DFT results

Calculations on H₂CdSnO₄ in Pm, no. 6 with mBJ yield a m_e* of 0.36 m_0.

Calculations on GeSi₅C₆ in P31m, no. 157 ((101̄0) plane strained biaxially by +1%) with LAK yield a m_e* of 0.38 m_0.

With BLYP, we obtain for Al₃Ga₂Sb₂As₃ in Cm, no. 8 a m_e* of 0.03 m_0.

Calculations on Na2CoSnO4 in C2/m with GGA-PBE (remark: doubtful) yield a m_e* of 0.89 m_0.

With GGA-PBEsol, we obtain for Ta₂LiNaO₆ in P4/mmm, no. 123 (remark: doubtful) a m_e* of 0.40 m_0.

With GGA-PBEsol, we obtain for CuBiSeO in P4/nmm, no. 129 ((110) plane strained biaxially by -1%) (remark: doubtful: the gap is so narrow that the bands may be inverted) a m_e* of 0.15 m_0.

Calculations on anatase-type zirconia with GGA-PBEsol yield a m_e* of 0.61 m_0.

With GGA-PBE, we obtain for AlGaIn₄N₆ in P3m1, no. 156 a m_e* of 0.07 m_0.

Calculations on NaAuTe₄ in P2/c, no. 13 with GGA-PBEsol yield a m_e* of 0.34 m_0.

Calculations on PbGeSb₂TeSe₄ in Cm, no. 8 with r²SCAN (remark: doubtful: the gap is so narrow that the bands may be inverted) yield a m_e* of 0.08 m_0.

With GGA-PBE, we obtain for Pb₂K₂PSb in P3m1, no. 156 (remark: doubtful) a m_e* of 0.27 m_0.

Calculations on GeSi₂O₆ in C2, no. 5 (+1.2% uniaxial strain parallel to [001]) with GLLB-SC yield a m_e* of 0.58 m_0.

With r²SCAN, we obtain for Sn₃HfO₈ in C222, no. 21 ((001) plane strained biaxially by -0.75%) a m_e* of 0.34 m_0.

With GGA-PBE, we obtain for AgLiH₂ in R3̄m, no. 166 a m_e* of 0.04 m_0.

Calculations on metatelluric acid (H₂TeO₄) in P2₁2₁2₁, no. 19 ((001) plane strained biaxially by -2.25%) with r²SCAN+D3(BJ) yield a m_e* of 0.56 m_0.

Calculations on Mo₂Se₃Te in Pmm2, no. 25 ((010) plane strained biaxially by -2.25%) with LDA (remark: doubtful) yield a m_e* of 0.66 m_0.

Calculations on SnSi₄C₅ in R3m, no. 160 with GGA-PBE yield a m_e* of 0.39 m_0.

With PBE+D4, we obtain for Al₆P₄AsSb in Cm, no. 8 (remark: doubtful) a m_e* of 0.34 m_0.

Calculations on PbS2O5 in P21/c (+1% biaxial strain in the (001) plane) with GGA-PBE (remark: doubtful) yield a m_e* of 1.68 m_0.

With GGA-PBEsol, we obtain for MgInAlO4 in R3m (at 6 GPa) a m_e* of 0.31 m_0.

With r²SCAN, we obtain for yttrium tantalate (YTaO₄) in I4̄m2, no. 119 (remark: doubtful) a m_e* of 0.52 m_0.

Calculations on Na2TiMoO6 in R3 (-1.5% biaxial strain in the (0001) plane) with rev-vdW-DF2 yield a m_e* of 1.21 m_0.

Calculations on AgCuCs₆O₂ in P6̄m2, no. 187 (under biaxial strain of -1.5% in the (0001) plane, other dimensions fixed) with GGA-PBEsol yield a m_e* of 0.51 m_0.

Calculations on rock-salt RbF in Fm-3m (-3% biaxial strain in the (110) plane, other dimensions held) with GGA-PBEsol yield a m_e* of 0.47 m_0.